DFT results

At the HSE06 hybrid DFT level, a vacancy on the Mg sublattice in magnesium oxide (MgO) (charge 0, spin 1, about D4h symmetry, nucleus: Mg with 6 O at 2.04 to 2.14 Å, 2.14 Å from the atom with the most spin, mean of 8 alike) (remark: HSE06, which gave the structure, may spread the hole too far; the isotropic part lacks core polarization) shows a principal value of A(²⁵Mg) with the lowest magnitude of 0.93 MHz, a principal value of A(²⁵Mg) with the second-largest magnitude of 1.22 MHz and a magnesium-25 hyperfine interaction along the principal axis of strongest coupling of 1.28 MHz.